Computed values

[r2SCAN meta-GGA] LaCuS3 [P2_1]: G = 21 GPa, modulus of elasticity in tension = 57 GPa
[r2SCAN+rVV10] AgZn3InS5 [C222_1]: G = 24 GPa, modulus of elasticity in tension = 65 GPa